Simulation summary

* WVC2 in Pmm2, B substituting for C (next to 4 V and 2 W), 25% B: r²SCAN density of states N(E) averaged over approximately E_F ± 0.4 eV 0.590 states/eV per atom, spin polarization near E_F -24.80 %, total spin magnetic moment of the cell 1.869 μ_B, maximum spin magnetic moment on a single atom 0.610 μ_B
* PtSn4 in C2/c, monoclinic: PBEsol density of states N(E) averaged over approximately E_F ± 0.4 eV 0.357 states/eV per atom